First-principles data

crystal; space group; functional; surface energy γ [J/m²]
MnNi2(1 1 8) surface; No. 141; DFT (r2SCAN); 2.22
NiTeO4(1 1 -1) surface; No. 14; DFT (r2SCAN); 1.03